Calculated properties

[PBE0-D3(BJ)//ωB97X-D3(BJ)] gaseous La(iPrCp)2⁻, singlet, anion of: bis(isopropylcyclopentadienyl)lanthanum (remark: a ground state's spin is unsure): electronic energy of the triplet relative to the singlet = 0.03 eV